First-principles data

an O vacancy near the interface of amorphous ZrO2 on amorphous SiO2, 1.3 Å into the amorphous ZrO2 from interface 2, at a site bonded to 3 Zr / HSE06 hybrid DFT (remark: one site in one model) / net spin moment (charge state +1) 1 μB / shortest distance across the vacancy, Zr-Zr (charge state +1) 3.18 Å / largest Hirshfeld spin of one atom, on Zr (charge state +1) 0.30 μB
oxygen vacancy (V_O) close to the interface between amorphous La2O3 and amorphous HfO2, 4-coordinated site (all La) in amorphous La2O3, 4.5 Å away from interface 2 / HSE06 hybrid DFT (remark: one site in one model) / net spin moment (charge state 0) 0.00 μB / shortest distance across the vacancy, La-La (charge state 0) 3.77 Å / largest Hirshfeld spin of one atom, on La (charge state 0) -0.13 μB